{"compound": "Zr3Se", "system": "film, in (110) orientation,, ~8 Å thick", "method": "r²SCAN", "E_vac − EF [eV]": 3.2}
{"compound": "MnRh2Al", "space_group": "Fm-3m", "system": "(110) surface, 8.4 Å film", "method": "r²SCAN+rVV10", "E_vac − EF [eV]": 4.7}